Computed values

WIrZn (P4/nmm, no. 129) by r2SCAN meta-GGA -> N(E_F) 0.31 per eV per atom
PtTi2Se6 (C2/m) by r2SCAN+rVV10 -> N(E_F) 0.050 per eV per atom
Sr2Bi4Sb (Fmmm) by r2SCAN+rVV10 -> N(E_F) 0.52 per eV per atom
AgInBr5 (C2/c, no. 15) by r2SCAN+rVV10 -> N(E_F) 0.13 per eV per atom
CaCu2 (C2/m, no. 12) by r2SCAN meta-GGA -> N(E_F) 0.45 per eV per atom
SrAg2Al (P63/mmc, no. 194) by r2SCAN meta-GGA -> N(E_F) 0.46 per eV per atom
Sc6ZrSn (P4/mmm, no. 123) by r2SCAN meta-GGA -> N(E_F) 0.88 per eV per atom
Ti6Ir5Pt (C2/m, no. 12) by r2SCAN meta-GGA -> N(E_F) 0.58 per eV per atom
Au2InGa (C2/m, no. 12) by r2SCAN meta-GGA -> N(E_F) 0.32 per eV per atom
Ba2AuGa2 (C2/c) by r2SCAN meta-GGA -> N(E_F) 0.44 per eV per atom
SrCuSn3 (I4mm, no. 107) by r2SCAN meta-GGA -> N(E_F) 0.26 per eV per atom
Ca2Au4Al5 (Fmmm, no. 69) by r2SCAN meta-GGA -> N(E_F) 0.27 per eV per atom
BaIr2Ga3 (Cmcm, no. 63) by r2SCAN meta-GGA -> N(E_F) 0.39 per eV per atom
Pa2AsON (P3m1, no. 156) by r2SCAN meta-GGA -> N(E_F) 0.23 per eV per atom
Co2Ni8Pd (C2/m, no. 12) by r2SCAN meta-GGA -> N(E_F) 0.99 per eV per atom
Ti4TaRu (C2/m, no. 12) by r2SCAN meta-GGA -> N(E_F) 1.07 per eV per atom
La6CoRu2Au (R3, no. 146) by r2SCAN meta-GGA -> N(E_F) 0.55 per eV per atom
HfVAl (Amm2, no. 38) by r2SCAN meta-GGA -> N(E_F) 0.73 per eV per atom
Pd5ZnP (P4/mmm, no. 123) by r2SCAN meta-GGA -> N(E_F) 0.30 per eV per atom
Mg2NiSn2 (C2/m, no. 12) by r2SCAN meta-GGA -> N(E_F) 0.38 per eV per atom
SrAg2In3 (C2/m, no. 12) by r2SCAN meta-GGA -> N(E_F) 0.33 per eV per atom
La2Pd4AgSn3 (P-4m2, no. 115) by r2SCAN meta-GGA -> N(E_F) 0.59 per eV per atom
CuZn15 (P-6m2, no. 187) by r2SCAN meta-GGA -> N(E_F) 0.18 per eV per atom
Sc3Co7Ga2 (R-3m, no. 166) by r2SCAN meta-GGA -> N(E_F) 0.71 per eV per atom